Simulation summary

| Formula | Space group | Theory | Remark | top zone-centre optical mode [cm^-1] |
|---|---|---|---|---|
| SnZn₅S₃Se₃ | P3m1, no. 156 | MACE-MPA-0 (machine-learned potential) | without LO-TO splitting | 322 |